{"compound": "HfTaF6", "space_group": "Fm-3m", "method": "DFT-r2SCAN", "remark": "doubtful: a missing or small moment may come from starting with too little spin, or none", "calculated density [g/cm3]": 5.579, "avg. NN distance rNN [Å]": 2.052, "a-axis lattice constant [Å]": 8.260, "avg. NN distance at the Ta site (6 neighbors) [Å]": 2.082}
{"compound": "intermetallic ScHfIrPd", "space_group": "F-43m", "method": "DFT-r2SCAN", "calculated density [g/cm3]": 12.42, "avg. NN distance rNN [Å]": 2.830, "a-axis lattice constant [Å]": 6.537, "avg. NN distance at the Pd site (8 neighbors) [Å]": 2.830}